DFT results

SevenNet-0 (machine-learned potential) run on trigonal Zr₃CN₂ [#164], neutral V_C defect, pure-element reservoirs, 24-atom supercell finished: formation energy E_f = 1.93 eV
MACE-MPA-0 (machine-learned potential) run on TiNb2TaSi4 [Pmm2], neutral Ti-on-Nb antisite (next to 6 Si and 4 Ti), 32-atom cell, from the pure elements (remark: doubtful: it relaxed to a cell whose proportions differ from the given one's by over 8%) finished: formation energy E_f = -0.28 eV
r2SCAN+rVV10 run on trigonal ordered WS₀.₅Se₁.₅ [#156], neutral Se_W defect (next to 3 S and 3 Se), pure-element reservoirs, 24-atom supercell (remark: doubtful: it includes the strain energy of another functional's geometry) finished: formation energy E_f = 5.58 eV
DFT (PBEsol) run on tetragonal LaCuGa₃ [#107], neutral V_La defect, pure-element reservoirs, 25-atom supercell finished: formation energy E_f = 4.28 eV
DFT (PBEsol) run on Cs2SnBrI5 [I4mm], neutral I-on-Sn antisite, 36-atom cell, from the pure elements finished: formation energy E_f = 2.79 eV
MACE-MPA-0 (machine-learned potential) run on In2Al2P3As [Amm2], neutral In-on-Al antisite (next to 4 P), 32-atom cell, from the pure elements finished: formation energy E_f = 0.71 eV
DFT (PBEsol) run on orthorhombic LiBC₅ [#38], neutral V_C defect (site 3 of 3), pure-element reservoirs, 28-atom supercell (remark: doubtful: it includes the strain energy of another functional's geometry) finished: formation energy E_f = 5.53 eV
r2SCAN meta-GGA run on orthorhombic TiTaAl₄ [#38], neutral V_Ta defect, pure-element reservoirs, 36-atom supercell finished: formation energy E_f = 1.21 eV
DFT (PBEsol) run on CdInAlO4 [R3m], neutral Al-on-In antisite, 28-atom cell, from the pure elements finished: formation energy E_f = -2.77 eV
SCAN run on trigonal ordered WS₁.₅Se₀.₅ [#156], neutral V_W defect (next to 6 S), pure-element reservoirs, 24-atom supercell (remark: doubtful: it includes the strain energy of another functional's geometry) finished: formation energy E_f = 6.28 eV
DFT (PBEsol) run on trigonal ordered Sn₀.₅Si₀.₅C [#156], neutral V_Sn defect (site 2 of 3), pure-element reservoirs, 36-atom supercell finished: formation energy E_f = 5.92 eV
SevenNet-0 (machine-learned potential) run on RuB2 [Pmmn], neutral C interstitial, 24-atom cell, B-rich finished: formation energy E_f = 3.36 eV
PET-MAD-S 1.6 (machine-learned potential) run on WMoSi4 [P2], neutral Mo vacancy (site 1 of 3), 36-atom cell, from the pure elements finished: formation energy E_f = 2.76 eV
WC run on O1-nickel dioxide [#164], neutral V_Ni defect, nickel-rich, 27 atoms/cell (remark: doubtful: it includes the strain energy of another functional's geometry) finished: formation energy E_f = 6.60 eV
PBE+D3(BJ) run on monoclinic ordered Zr₀.₅Ti₀.₅Se₂ [#10], neutral Seᵢ defect, pure-element reservoirs, 24-atom supercell finished: formation energy E_f = 2.23 eV
PET-MAD-S 1.6 (machine-learned potential) run on trigonal ordered In₀.₅Al₀.₅As₀.₅Sb₀.₅ [#156], neutral Sb_Al defect, pure-element reservoirs, 36-atom supercell finished: formation energy E_f = 1.95 eV
DFT (PBEsol) run on rhombohedral Ti₃NbCN₃ [#160], neutral Ti_Nb defect, pure-element reservoirs, 32-atom supercell finished: formation energy E_f = -1.10 eV
PBE+D3(BJ) run on orthorhombic NbMo₃Se₈ [#25], neutral V_Se defect (site 3 of 4), pure-element reservoirs, 24-atom supercell finished: formation energy E_f = 3.30 eV
DFT (PBEsol) run on LaHg2 [P6/mmm], neutral La vacancy, under -1% of biaxial strain in the (0001) plane, 36-atom cell, La-rich (remark: doubtful) finished: formation energy E_f = 2.29 eV
PET-MAD-S 1.6 (machine-learned potential) run on L12 NbZn3 [Pm-3m], neutral Nb vacancy, 32-atom cell, Zn-rich finished: formation energy E_f = 1.30 eV
rVV10 run on Ge3N4 [I-43d], neutral H interstitial, 28-atom cell, Ge-rich (remark: doubtful: it includes the strain energy of another functional's geometry) finished: formation energy E_f = 1.38 eV
PET-OMat-S (machine-learned potential) run on trigonal TaNbC [#156], neutral Bᵢ defect, pure-element reservoirs, 27-atom supercell finished: formation energy E_f = -0.26 eV
DFT (PBE) run on orthorhombic ordered Si₀.₅Sn₀.₅ [#44], neutral V_Si defect (site 3 of 3), silicon-rich, 30 atoms/cell (remark: doubtful: it includes the strain energy of another functional's geometry) finished: formation energy E_f = 0.51 eV
r2SCAN meta-GGA run on rhombohedral boron carbide, neutral V_C defect (2-fold site), carbon-rich, 30 atoms/cell (remark: doubtful: it includes the strain energy of another functional's geometry) finished: formation energy E_f = 0.26 eV